Simulation summary

We ran optB88-vdW//rev-vdW-DF2 on the reaction CoCp(CO)2* → CoCp(CO)* + CO* on Co/Si-terminated CoSi(100) precovered with 20.5 Co per nm² (supercell area of 1.56 nm²) (remark: the same calculation in rev-vdW-DF2 missed its lab check on clean surfaces' barriers; no saddle was found on the path; it binds differently on the clean surface) and found that its energy of the proposed path's top less that on the clean surface, both relative to the gas is -1.17 eV.
When the reaction Mo((CH3)3CN)2Cl2* → Mo((CH3)3CN)2Cl* + Cl* on Mo(110) precovered with 9.1 NH per nm² (supercell area of 1.75 nm²) is calculated with optB88-vdW//rev-vdW-DF2 (remark: the same calculation in rev-vdW-DF2 missed its lab check on clean surfaces' barriers; the layer has a lower arrangement that the search missed; the barrier may be far too high, as the path may not begin at the reactant's lowest pose; no saddle was found on the path; the clean surface's value is doubtful), the energy of the proposed path's top less that on the clean surface, both relative to the gas is 2.18 eV.
We ran rev-vdW-DF2 on the surface reaction O₂(ads) → 2 O(ads) on Ir(211) with 1.6 preadsorbed EtCp ligands per nm² (supercell area of 1.82 nm²) (remark: this method missed its lab check on clean surfaces' barriers; no saddle was found on the path; the clean surface's cell may differ in width) and found that its energy of the proposed path's top less that on the clean surface, both relative to the gas is -0.12 eV.
We ran optB88-vdW//rev-vdW-DF2 on dissociation of adsorbed H₂ into 2 adsorbed H on Ru(10-15) precovered with 1.8 2,3-dimethylbutadiene per nm² (1.69 nm² cell, dmbd: 2,3-dimethylbutadiene) (remark: the same calculation in rev-vdW-DF2 missed its lab check on clean surfaces' barriers; no saddle was found on the path; the clean surface's cell may differ in width) and found that its energy of the proposed path's top less that on the clean surface, both relative to the gas is -0.05 eV.
We ran r2SCAN+rVV10//rev-vdW-DF2 on the reaction SiH4* → SiH3* + H* on Si-terminated MnP-type RhSi(011) (axes b < a < c) precovered with 4.4 PF3 per nm² (supercell area of 1.58 nm²) (remark: the same calculation in rev-vdW-DF2 missed its lab check on clean surfaces' barriers; no saddle was found on the path; it binds differently on the clean surface; the top lies below the separated reactants or products) and found that its energy of the proposed path's top less that on the clean surface, both relative to the gas is 0.02 eV.
We ran rev-vdW-DF2 on the reaction RhF4* → RhF3* + F* on Al/Rh-terminated RhAl(110) precovered with 7.9 C per nm² (1.01 nm² cell) (remark: this method missed its lab check on clean surfaces' barriers; the layer has a lower arrangement that the search missed; the surface itself rearranges; counts from the reactant's rearranged layer; may include a further rebuilding of the surface; the layer is metastable; no saddle was found on the path; further bonds break past the saddle) and found that its energy of the proposed path's top less that on the clean surface, both relative to the gas is -2.87 eV.